Simulation summary

Compound  Space group  System  Method  Remark  Result
pseudolyonsite (Cu$_{3}$V$_{2}$O$_{8}$)  -  Ag$_{\mathrm{Cu}}$ defect (site 2 of 2), 1 out of 6  r2SCAN meta-GGA  not the ground state  net magnetic moment of the simulation cell (spin only) 4 μB; largest local magnetic moment (spin contribution) 0.670 μB
ordered Mg$_{0.5}$Zn$_{0.5}$Se$_{0.75}$Te$_{0.25}$  Cm  Va$_{\mathrm{Mg}}^{×}$ defect (site 1 of 2), calculated in a cell of 32 atoms  DFT-LDA  doubtful: the moment doesn't fit the electron count, so bands are partly filled on this k-mesh  net magnetic moment of the simulation cell (spin only) 1.183 μB; largest local magnetic moment (spin contribution) 0.520 μB
Ag3PSe4  Pmn21  Cr substituting for Ag (site 2 of 2), 1 in 12  optB88-vdW+U  -  net magnetic moment of the simulation cell (spin only) 4.95 μB; largest local magnetic moment (spin contribution) 4.300 μB
Mg$_{2}$AgF$_{5}$  Cmcm  Va$_{\mathrm{F}}^{×}$ defect (site 1 of 3), calculated in a cell of 48 atoms  r2SCAN meta-GGA  -  net magnetic moment of the simulation cell (spin only) 1 μB; largest local magnetic moment (spin contribution) 0.178 μB
Rb$_{2}$PtAs$_{2}$  C2/c  Li$_{\mathrm{i}}^{×}$ defect, calculated in a cell of 30 atoms  r2SCAN meta-GGA  -  net magnetic moment of the simulation cell (spin only) 1 μB; largest local magnetic moment (spin contribution) 0.153 μB
Ta$_{2}$S  -  vanadium dopant on a Ta site (13-fold site) in a sheet, dopant: V, 12.5%  DFT (PBEsol)  doubtful  net magnetic moment of the simulation cell (spin only) 0.313 μB; largest local magnetic moment (spin contribution) 0.199 μB
Cs$_{3}$PdH$_{5}$  P4/mbm  Va$_{\mathrm{Cs}}^{×}$ defect (10-fold site), calculated in a cell of 36 atoms  HSE06 hybrid DFT  doubtful  net magnetic moment of the simulation cell (spin only) 1 μB
La$_{2}$Ti$_{2}$SiO$_{9}$  C2/m  Hf$_{\mathrm{La}}$ defect (19-fold site), 1 out of 4  mBEEF  doubtful  net magnetic moment of the simulation cell (spin only) 0.500 μB; largest local magnetic moment (spin contribution) 0.338 μB
MnCO3  P2/c, #13  neutral vacancy on the manganese sublattice (VMn), 40 atoms per supercell  DFT-LDA  not the ground state  net magnetic moment of the simulation cell (spin only) 33 μB; largest local magnetic moment (spin contribution) 4.767 μB
ordered In$_{0.25}$Al$_{0.75}$As$_{0.125}$Sb$_{0.875}$  P3m1  Sn$_{\mathrm{Sb}}$ defect (site 6 of 7), 1 out of 28  optPBE-vdW  doubtful: the moment doesn't fit the electron count, so bands are partly filled on this k-mesh  net magnetic moment of the simulation cell (spin only) 0.550 μB; largest local magnetic moment (spin contribution) 0.060 μB
K$_{2}$Ag$_{2}$TiS$_{4}$  C222  Ag$_{\mathrm{Ti}}^{×}$ defect, calculated in a cell of 36 atoms  DFT (PBEsol)  doubtful: the moment doesn't fit the electron count, so bands are partly filled on this k-mesh  net magnetic moment of the simulation cell (spin only) 2.778 μB; largest local magnetic moment (spin contribution) 0.314 μB
Mg$_{3}$MoO$_{6}$  R3  Sb$_{\mathrm{Mg}}$ defect (site 1 of 3), 1 out of 21  vdW-DF2  doubtful  net magnetic moment of the simulation cell (spin only) 0.263 μB; largest local magnetic moment (spin contribution) 0.043 μB
NbMo$_{2}$Se$_{6}$  -  Va$_{\mathrm{Se}}^{×}$ defect (next to 3 Mo) in a sheet, calculated in a cell of 27 atoms  r2SCAN meta-GGA  doubtful: the moment doesn't fit the electron count, so bands are partly filled on this k-mesh  net magnetic moment of the simulation cell (spin only) 0.761 μB; largest local magnetic moment (spin contribution) 0.148 μB
Mn3N2  I4/mmm  Se substituting for N, 1 in 16  HSE03  -  net magnetic moment of the simulation cell (spin only) 2.335 μB
MnBiVO5  P-1  Sn substituting for V, 1 in 4  r2SCAN+rVV10  -  net magnetic moment of the simulation cell (spin only) 1 μB; largest local magnetic moment (spin contribution) 4.218 μB
NbOBrI$_{2}$  C2  Va$_{\mathrm{Br}}^{×}$ defect, calculated in a cell of 30 atoms  r2SCAN+D3(BJ)-ATM  -  net magnetic moment of the simulation cell (spin only) 1 μB